Formula; Symmetry; Theory; Remark; Mixing energy relative to Cs2LiGaF6 and Cs2LiGaH6 in the P-3m1 structure [meV/atom]
monoclinic Cs2LiGaH5F; No. 8; DFT (PBEsol); doubtful: the cell and its end members may not have kept one structure; -21.19